Calculated properties

## IrSi (No. 62), Sb diffusion by exchange with a vacancy, Si-substitutional, in a pair with V_Si, axes chosen so that c > a > b
PBEsol on r2SCAN geometries results
remark: not checked against measurements
impurity–vacancy binding energy (positive if attractive): 0.47 eV